DFT results

With HSE06, we obtain for AgIn₂SbTe₂ (I4̄m2, tetragonal) a calculated electronic band gap of 0.5 eV. With r2SCAN, we obtain for Na₂SnBrCl₃ (Imm2, orthorhombic) a ρ of 2.98 g/cm^3, a formation energy with respect to competing phases of 42 meV atom⁻¹ and a cohesion energy of 3.10 eV/atom. Calculations on Cs₂ZnSnTe₄ (C2/c, monoclinic) (temperature: 300) with Boltzmann equation in r2SCAN+rVV10 yield an isotropic average of the lattice thermal conductivity tensor at 300 K (Boltzmann transport, r2SCAN meta-GGA) of 0.25 W/(m K), a lowest directional κ_L at 300 K (r2SCAN, phonon BTE) of 0.19 W/(m K), a ratio of maximum to minimum directional lattice thermal conductivity at 300 K from the Boltzmann transport equation with the r2SCAN functional of 1.61, a mean relative phonon linewidth at 300 K (dispersion-corrected r2SCAN) of 7.5 % and a coherence fraction κ_C/(κ_P + κ_C) at 300 K in vdW-corrected r2SCAN of 50 %. With r2SCAN, we obtain for MgZrIrGa (P-3) a compression modulus of 110 GPa. With r2SCAN+rVV10, we obtain for Ca₃Y₂Te₃Se₂ (R3m, rhombohedral) a total magnetic moment per atom of 0.0 μB per atom. With r2SCAN, we obtain for the KZrS₂(101̄4) surface (R3̄m, rhombohedral) a vacuum work function of 2.7 eV. With r2SCANh, we obtain for Li₅Sc₄WIr₄CuSn₅ (I4̄, tetragonal) an E_form of -0.7 eV/atom. With Boltzmann equation in PET-MAD, on a structure that the potential relaxed and DFT didn't, we obtain for BaLaCuTe₃ (Pnma, orthorhombic) (temperature: 300) an average phonon thermal conductivity at 300 K from Boltzmann transport with an ML potential of 0.97 W/(m K), a largest principal value of the lattice thermal conductivity tensor at 300 K (machine learning interatomic potential, phonon BTE) of 1.53 W/(m K), a min. principal κ_L (300 K, BTE, MLIP) of 0.60 W/(m K), a κ_L anisotropy (max/min) at 300 K from the phonon BTE with an ML potential of 2.55, an isotopically pure mean κ_L at 300 K (MLIP, BTE) of 0.97 W/(m K) and an average phonon linewidth-to-frequency ratio at 300 K from the Boltzmann transport equation with a machine-learned interatomic potential of 2.96 %. With HSE06, we obtain for SbBO4 (I41/amd) a calculated electronic band gap of 3.7 eV. With LDA against the same mixture relaxed again, we obtain for LaNiC (P4₂/mmc, tetragonal) (compare: mixture) an E(compound) − E(competing-phase mixture) in DFT-LDA of 33 meV atom⁻¹. With r2SCAN, we obtain for TaNb2Sn (Cmcm) a V/N of 19 Å^3/atom. Calculations on CoAl(BO₃)₂ (R3̄, rhombohedral) (temperature: 300) with Boltzmann equation in r2SCAN+U+rVV10 yield an orientation-averaged phonon thermal conductivity at 300 K calculated with vdW-corrected r²SCAN+U of 51.2 W/(m K), a lattice thermal conductivity along the least conductive direction at 300 K (BTE, r2SCAN+U) of 43.88 W/(m K), a ratio of κ_ph along the most conductive direction to that along the least conductive (300 K, Boltzmann equation, r²SCAN+U) of 1.25, a r2SCAN+U BTE mode-averaged phonon linewidth normalized by frequency at 300 K of 0.40 % and a κ_C/(κ_P + κ_C) at T = 300 K (r2SCAN+U phonon BTE) of 1.00 %. With HSE06, we obtain for antiperovskite Rb₃AuO (Pm3̄m, cubic) a calculated E_g (direct) of 1.12 eV. Calculations on Cu₂In₃Sn (Pn3̄m, cubic) with r2SCAN yield a total magnetic moment per atom of 0.0 μB per atom. With r2SCAN+U, we obtain for Cu4Co3AlO8 (P63/mmc) a total magnetic moment per atom of 0.0 μB per atom. With r2SCAN, we obtain for ScBO₃ (C2/c, monoclinic) a G of 111 GPa and an E of 280 GPa.